First-principles data

α-cristobalite SiO2(101) with a trimethylsiloxy grafting density of 2.4 nm⁻² and 2.4 OH groups per nm², band of the symmetric Si-C stretch of CH3 bonded to Si (mixed with the motion of the slab's own bonds; 4 modes per cell), cell covering 1.6 square nanometres / r2SCAN+rVV10 (remark: such values missed their lab check in r2SCAN+rVV10; one of several forms of this termination; less sure, as it couples to atoms that were held) / harmonic wavenumber of the lowest mode in the band 597 cm^-1 / ω_harm (highest mode of the band) 609 cm^-1
Si(100)-(2×1), with one OH and one H on each dimer, and every OH on the same side of the row, band of the umbrella of CH3 bonded to N (3 modes per cell) at the reacting site after the step O-H* + Hf(NEtMe)4 → O-Hf(NEtMe)3* + HNEtMe, 1.2 nm² cell / r2SCAN+rVV10 (remark: the product may have lower forms) / harmonic wavenumber of the lowest mode in the band 1430 cm^-1 / ω_harm (highest mode of the band) 1443 cm^-1
β-Si3N4(0001) with 6.0 NH2 and 6.0 NH per nm², band of the rock of CH3 bonded to N (the 3rd highest in wavenumber of 3 such; 4 modes per cell) at the reacting site after the step N-H* + SiMe2(NMe2)2 → N-SiMe(NMe2)2* + CH4, 1.5 nm² cell / r2SCAN+rVV10 (remark: such values missed their lab check in r2SCAN+rVV10; the product may have lower forms) / harmonic wavenumber of the lowest mode in the band 1083 cm^-1 / ω_harm (highest mode of the band) 1123 cm^-1
Ge(100)-(2×1):H with one H bonded to each Ge of every dimer, band of the rock of CH2 bonded to C and N (mixed with the rock of CH3 bonded to C; the lower in wavenumber of 2 such; 2 modes per cell) at the reacting site after the step Ge-H* + Hf(NEtMe)4 → Ge-Hf(NEtMe)3* + HNEtMe, cell covering 1.3 square nanometres / r2SCAN+rVV10 (remark: the product may have lower forms) / harmonic wavenumber of the lowest mode in the band 803 cm^-1 / ω_harm (highest mode of the band) 812 cm^-1
OH-terminated α-Al2O3(0001) with 15.3 bridging OH nm⁻², band of the antisymmetric C-H stretch of CH3 bonded to N (the lower in wavenumber of 2 such; 2 modes per cell) at the reacting site after the step O-H* + SiMe2(NMe2)2 → O-SiMe2(NMe2)* + HNMe2, cell covering 1.4 square nanometres / r2SCAN+rVV10 (remark: such values missed their lab check in r2SCAN+rVV10; the product may have lower forms) / harmonic wavenumber of the lowest mode in the band 2988 cm^-1 / ω_harm (highest mode of the band) 3001 cm^-1